Calculated properties

HSE predicts that orthorhombic CaSn [Cmcm] (r2SCAN-relaxed structure, c < a < b) has a Fermi velocity averaged over the Fermi surface of 6.32 ×10⁵ m/s.
HSE predicts that Y5Si3 [P63/mcm] (r2SCAN structure) has a Fermi velocity averaged over the Fermi surface of 2.83 ×10⁵ m/s.
GGA-PBEsol gives tetragonal BaPdSn₃ [I4mm] (cell and coordinates from the r²SCAN meta-GGA) a Fermi velocity averaged over the Fermi surface of 7.95 ×10⁵ m/s.
HSE gives WAl4 [Cm] (r2SCAN structure, axes c < a < b) a Fermi velocity averaged over the Fermi surface of 4.22 ×10⁵ m/s.
r²SCAN predicts that tetragonal Hf₂Pd₂In [P4/mbm] (cell and coordinates from the r²SCAN meta-GGA) has a Fermi velocity averaged over the Fermi surface of 5.26 ×10⁵ m/s.
GGA-PBEsol gives La10Si8O3 [P6/mmm] (r2SCAN structure) a Fermi velocity averaged over the Fermi surface of 2.79 ×10⁵ m/s.
r2SCAN with spin–orbit coupling gives cubic Li₂PtSb [F-43m] (cell and coordinates from the r²SCAN meta-GGA) a Fermi velocity averaged over the Fermi surface of 8.77 ×10⁵ m/s.
LAK gives orthorhombic Lu₅Au₂Te₂ [Cmce] (r2SCAN-optimized geometry with lattice parameters b < c < a) (remark: without dispersion, so weakly bound layers or chains may lie too far apart) a Fermi velocity averaged over the Fermi surface of 1.95 ×10⁵ m/s.
HSE gives tetragonal Nb₃Be₂ [P4/mbm] (cell and coordinates from the r²SCAN meta-GGA) a Fermi velocity averaged over the Fermi surface of 4.53 ×10⁵ m/s.
GGA-PBEsol predicts that YPt2Si2 [I4/mmm] (r2SCAN structure) has a Fermi velocity averaged over the Fermi surface of 5.87 ×10⁵ m/s.
r2SCAN with spin–orbit coupling predicts that orthorhombic LiIr₃ [Imm2] (structure optimized with r2SCAN, axes chosen so that b > c > a) has a Fermi velocity averaged over the Fermi surface of 5.49 ×10⁵ m/s.
GGA-PBEsol predicts that hexagonal ScRuP [P-62m] (cell and coordinates from the r²SCAN meta-GGA) has a Fermi velocity averaged over the Fermi surface of 5.61 ×10⁵ m/s.
LAK gives cubic ScIr₃B [Pm-3m] (cell and coordinates from the r²SCAN meta-GGA) a Fermi velocity averaged over the Fermi surface of 4.78 ×10⁵ m/s.
LAK predicts that LiRhAl2 [Fm-3m] (r2SCAN structure) has a Fermi velocity averaged over the Fermi surface of 9.25 ×10⁵ m/s.
r²SCAN predicts that orthorhombic SrZn₂ [Imma] (structure optimized with r2SCAN, axes chosen so that b > c > a) has a Fermi velocity averaged over the Fermi surface of 5.64 ×10⁵ m/s.
r2SCAN with spin–orbit coupling predicts that CsCl-type LuMg (cell and coordinates from the r²SCAN meta-GGA) has a Fermi velocity averaged over the Fermi surface of 5.42 ×10⁵ m/s.
HSE predicts that orthorhombic CaPdIn₄ [Cmcm] (structure optimized with r2SCAN, axes chosen so that b > c > a) has a Fermi velocity averaged over the Fermi surface of 10.3 ×10⁵ m/s.
HSE gives tetragonal LaNiPO [P4/nmm] (cell and coordinates from the r²SCAN meta-GGA) a Fermi velocity averaged over the Fermi surface of 7.28 ×10⁵ m/s.
r²SCAN predicts that ScCo2Si2 [I4/mmm] (r2SCAN structure) has a Fermi velocity averaged over the Fermi surface of 5.05 ×10⁵ m/s.
GGA-PBEsol predicts that Chevrel-phase AgMo₆S₈ (cell and coordinates from the r²SCAN meta-GGA) has a Fermi velocity averaged over the Fermi surface of 2.13 ×10⁵ m/s.
GGA-PBEsol predicts that β-Ta₂H (structure optimized with r2SCAN, axes chosen so that c > b > a) has a Fermi velocity averaged over the Fermi surface of 6.33 ×10⁵ m/s.
GGA-PBEsol predicts that hexagonal Li₂ZnGe [P6₃/mmc] (cell and coordinates from the r²SCAN meta-GGA) has a Fermi velocity averaged over the Fermi surface of 7.97 ×10⁵ m/s.
LAK gives tetragonal Sc₂RuIn [P4/mmm] (cell and coordinates from the r²SCAN meta-GGA) a Fermi velocity averaged over the Fermi surface of 7.08 ×10⁵ m/s.
GGA-PBEsol gives orthorhombic ZrRhGe [Pnma] (crystal structure from r2SCAN, cell edges b, a, c in order of increasing length) a Fermi velocity averaged over the Fermi surface of 3.07 ×10⁵ m/s.